DFT results

| Compound | Case | Theory | Remark | Result |
|---|---|---|---|---|
| V_O in a-In-Ga-Sn-O (In:Ga:Sn = 1:1:1) | sample of 12 electron-trapping sites, Fermi energy at the conduction band edge | HISS | a learned potential made the glass; not checked against measurements | share of sites most stable in charge state +2 67 %; share of sites most stable in charge state 0 33 % |
| O-vacancy defect in an a-In-La-O film composition of In:La = 5:1 (atomic) | sample of 12 electron-trapping sites, Fermi energy at the conduction band edge | HSE | a learned potential made the glass; not checked against measurements | share of sites most stable in charge state +2 83 %; share of sites most stable in charge state 0 17 % |
| low-density amorphous InGaZnO₄ (5.53 g/cm³) with an O vacancy | sample of 32 electron-trapping sites, Fermi energy at the conduction band edge | HISS | a learned potential made the glass; not checked against measurements | share of sites most stable in charge state +2 9 % |